DFT results

A pair made of an oxygen substitutional on arsenic and an arsenic-on-gallium antisite (O(As)–As(Ga)) in GaAs (charge 0, spin 1/2, about C3v symmetry, nucleus: As with 3 As at 2.49 Å, part of the defect and with the most spin) was studied in hybrid DFT (HSE06) (remark: this charge is never the stable one; the cell is far too small for this state; the isotropic part lacks core polarization; in a test radical the isotropic part was over 25% off the all-electron value), where its ⁷⁵As isotropic hyperfine coupling constant a_iso equals 691 MHz and its ⁷⁵As anisotropic hyperfine constant b (A∥ = a + 2b) equals 17.7 MHz.